Task: estimate the rev-vdW-DF2 result for the clean AlN(10-10) surface with an adsorbed Mn_2 cluster (lowest form found, unreacted with the surface) (remark: the same calculation in r2SCAN+rVV10 missed its lab check).
Answer: energy gain per atom on clustering of isolated adatoms (positive if clustering is favorable) 0.29 eV, ΔE for detaching one adatom to infinite separation on the surface 0.58 eV and cohesive energy per atom of the adsorbed cluster, including its bonding to the surface, vs. free atoms (positive = bound) 2.39 eV

Q: What does HSE06+D3(BJ)//r2SCAN+rVV10 give for the clean GaAs(110) surface with an adsorbed Au_2 cluster (lowest form found, unreacted with the surface) (remark: the same calculation in r2SCAN+rVV10 missed its lab check)?
A: The energy gain per atom on clustering of isolated adatoms (positive if clustering is favorable) is 0.50 eV, the ΔE for detaching one adatom to infinite separation on the surface is 1.00 eV and the cohesive energy per atom of the adsorbed cluster, including its bonding to the surface, vs. free atoms (positive = bound) is 2.76 eV.

Q: What does DFT (PBEsol) give for a supported Ti_6 cluster on a single layer of WSe2 (lowest form found, unreacted with the surface) (remark: the same calculation in r2SCAN+rVV10 missed its lab check; rests on an intact structure that is metastable against reacting with the surface)?
A: The energy gain per atom on clustering of isolated adatoms (positive if clustering is favorable) is 1.85 eV, the ΔE for detaching one adatom to infinite separation on the surface is 2.53 eV, the formation energy per atom with respect to bulk metal is 1.88 eV, the cohesive energy per atom of the adsorbed cluster, including its bonding to the surface, vs. free atoms (positive = bound) is 3.95 eV, the fragmentation energy into adsorbed clusters of 4 and 2 atoms is 3.24 eV and the fragmentation energy into adsorbed clusters of 3 and 3 atoms is 1.41 eV.

Task: estimate the HSE06+D3(BJ)//r2SCAN+rVV10 result for the Mo_2 cluster on H-terminated 4H-SiC(0001) (one H per top-layer Si atom) (lowest form found, including any reaction with the surface) (remark: the same calculation in r2SCAN+rVV10 missed its lab check; it reacts with the surface, and a lower structure may well be missing; the program warned about an electronic state).
Answer: energy gain per atom on clustering of isolated adatoms (positive if clustering is favorable) 1.22 eV

Task: estimate the DFT (PBEsol) result for a 2-atom Pt cluster on Ru(0001) (lowest form found, unreacted with the surface) (remark: the same calculation in r2SCAN+rVV10 missed its lab check).
Answer: energy gain per atom on clustering of isolated adatoms (positive if clustering is favorable) 0.15 eV, ΔE for detaching one adatom to infinite separation on the surface 0.31 eV and formation energy per atom with respect to bulk metal 0.43 eV

Q: What does rev-vdW-DF2 give for 5-atom tungsten nucleus on α-cristobalite SiO2(101) bearing 4.9 single (non-geminal) silanols per nm² (lowest form found, unreacted with the surface) (remark: the same calculation in r2SCAN+rVV10 missed its lab check; may include a change of the surface itself; rests on an intact structure that is metastable against reacting with the surface)?
A: The energy gain per atom on clustering of isolated adatoms (positive if clustering is favorable) is 4.56 eV, the formation energy per atom with respect to bulk metal is 3.57 eV, the cohesive energy per atom of the adsorbed cluster, including its bonding to the surface, vs. free atoms (positive = bound) is 5.16 eV and the fragmentation energy into adsorbed clusters of 3 and 2 atoms is 7.07 eV.

Q: What does DFT (PBEsol) give for a 3-atom Rh cluster on bare WC(0001), ending in W (lowest form found, unreacted with the surface) (remark: the same calculation in r2SCAN+rVV10 missed its lab check)?
A: The energy gain per atom on clustering of isolated adatoms (positive if clustering is favorable) is 0.19 eV, the ΔE for detaching one adatom to infinite separation on the surface is 0.49 eV, the formation energy per atom with respect to bulk metal is -0.25 eV and the cohesive energy per atom of the adsorbed cluster, including its bonding to the surface, vs. free atoms (positive = bound) is 6.93 eV.

Q: What does DFT (PBEsol) give for a 4-atom Cu cluster on Ir(111) (lowest form found, unreacted with the surface) (remark: the same calculation in r2SCAN+rVV10 missed its lab check)?
A: The energy gain per atom on clustering of isolated adatoms (positive if clustering is favorable) is 0.23 eV, the ΔE for detaching one adatom to infinite separation on the surface is 0.34 eV, the formation energy per atom with respect to bulk metal is 0.26 eV, the cohesive energy per atom of the adsorbed cluster, including its bonding to the surface, vs. free atoms (positive = bound) is 3.82 eV and the fragmentation energy into adsorbed clusters of 2 and 2 atoms is 0.60 eV.

Task: estimate the rev-vdW-DF2 result for Ta cluster with 4 atoms on a free-standing MoS2 single layer containing V_S at one in 16 top S sites (lowest form found, unreacted with the surface) (remark: the same calculation in r2SCAN+rVV10 missed its lab check; each separated part has a vacancy of its own; rests on an intact structure that is metastable against reacting with the surface; the flat form isn't level).
Answer: energy gain per atom on clustering of isolated adatoms (positive if clustering is favorable) -0.18 eV, ΔE for detaching one adatom to infinite separation on the surface 0.27 eV and fragmentation energy into adsorbed clusters of 2 and 2 atoms 0.92 eV

Task: estimate the r2SCAN+rVV10 result for adsorbed Re cluster of size n = 3 on Si(111) whose top Si atoms each carry one H (lowest form found, including any reaction with the surface) (remark: this method missed its lab check; it reacts with the surface, and a lower structure may well be missing).
Answer: energy gain per atom on clustering of isolated adatoms (positive if clustering is favorable) 0.76 eV, formation energy per atom with respect to bulk metal 2.77 eV and cohesive energy per atom of the adsorbed cluster, including its bonding to the surface, vs. free atoms (positive = bound) 5.19 eV

Task: estimate the RPBE result for the clean NiAl(110) surface with an adsorbed Ru_6 cluster (lowest form found, unreacted with the surface) (remark: the same calculation in r2SCAN+rVV10 missed its lab check; a larger cell may hold a lower, longer shape).
Answer: energy gain per atom on clustering of isolated adatoms (positive if clustering is favorable) 0.78 eV, ΔE for detaching one adatom to infinite separation on the surface 0.79 eV, formation energy per atom with respect to bulk metal 1.30 eV, cohesive energy per atom of the adsorbed cluster, including its bonding to the surface, vs. free atoms (positive = bound) 4.68 eV, fragmentation energy into adsorbed clusters of 4 and 2 atoms 1.02 eV and fragmentation energy into adsorbed clusters of 3 and 3 atoms 2.35 eV

Task: estimate the r2SCAN+rVV10 result for the clean TaC(100) surface with an adsorbed Ru_5 cluster (lowest form found, unreacted with the surface) (remark: this method missed its lab check).
Answer: energy gain per atom on clustering of isolated adatoms (positive if clustering is favorable) 0.83 eV, ΔE for detaching one adatom to infinite separation on the surface 1.21 eV, formation energy per atom with respect to bulk metal 1.23 eV, cohesive energy per atom of the adsorbed cluster, including its bonding to the surface, vs. free atoms (positive = bound) 5.44 eV and fragmentation energy into adsorbed clusters of 3 and 2 atoms 1.11 eV

Task: estimate the rev-vdW-DF2 result for Cu_4 supported on single-layer h-BN (lowest form found, unreacted with the surface) (remark: the same calculation in r2SCAN+rVV10 missed its lab check).
Answer: energy gain per atom on clustering of isolated adatoms (positive if clustering is favorable) 1.43 eV, ΔE for detaching one adatom to infinite separation on the surface 2.19 eV, formation energy per atom with respect to bulk metal 1.81 eV, cohesive energy per atom of the adsorbed cluster, including its bonding to the surface, vs. free atoms (positive = bound) 1.79 eV and fragmentation energy into adsorbed clusters of 2 and 2 atoms 1.10 eV

Task: estimate the r2SCAN+rVV10 result for the clean TiN(100) surface with an adsorbed Pt_3 cluster (lowest form found, unreacted with the surface) (remark: this method missed its lab check).
Answer: energy gain per atom on clustering of isolated adatoms (positive if clustering is favorable) 0.62 eV, ΔE for detaching one adatom to infinite separation on the surface 1.22 eV, formation energy per atom with respect to bulk metal 1.19 eV and cohesive energy per atom of the adsorbed cluster, including its bonding to the surface, vs. free atoms (positive = bound) 4.92 eV

Q: What does HSE06+D3(BJ)//r2SCAN+rVV10 give for a 4-atom Ir cluster on hydroxylated α-Al2O3(0001), with 15.3 bridging OH per nm² (lowest form found, unreacted with the surface) (remark: the same calculation in r2SCAN+rVV10 missed its lab check)?
A: The energy gain per atom on clustering of isolated adatoms (positive if clustering is favorable) is 2.24 eV, the cohesive energy per atom of the adsorbed cluster, including its bonding to the surface, vs. free atoms (positive = bound) is 3.60 eV and the fragmentation energy into adsorbed clusters of 2 and 2 atoms is 3.42 eV.

Q: What does DFT (PBEsol) give for a supported Ir_4 cluster on a single layer of MoTe2 (lowest form found, unreacted with the surface) (remark: the same calculation in r2SCAN+rVV10 missed its lab check; rests on an intact structure that is metastable against reacting with the surface)?
A: The energy gain per atom on clustering of isolated adatoms (positive if clustering is favorable) is 1.18 eV, the ΔE for detaching one adatom to infinite separation on the surface is 2.29 eV, the formation energy per atom with respect to bulk metal is 2.93 eV, the cohesive energy per atom of the adsorbed cluster, including its bonding to the surface, vs. free atoms (positive = bound) is 5.44 eV and the fragmentation energy into adsorbed clusters of 2 and 2 atoms is 3.74 eV.